DFT results

formula, system, method, remark, ΔE of reaction with adsorbates at infinite separation [eV]
splitting of surface-bound C2H2 into 2 surface-bound CH fragments on rhodium(111) with a pre-existing boron coverage of 23.8 atoms per nm², in-plane cell area 1.01 nm², RPBE//rev-vdW-DF2, not checked against measurements; the surface itself rearranges; the layer rearranges into a lower form than its reference; the layer has a lower arrangement that the search missed, -0.15
bond scission in CH3F* yielding CH3* + F* on hexagonal MoSi2(10-11) terminated by Si atoms, -, RPBE//rev-vdW-DF2, not checked against measurements, -1.95
the reaction Ti(C6H6)* → Ti(cyclo[CCHCHCHCHCH])* + H* on N/Ti-terminated TiN(100), -, optB88-vdW//rev-vdW-DF2, this method puts whole depositions too far uphill, 1.01
"Cl-transfer step from adsorbed SiH2Cl2 to the Mo(110) surface, SiH2Cl2* → SiH2Cl* + Cl*", -, RPBE//rev-vdW-DF2, not checked against measurements, -0.88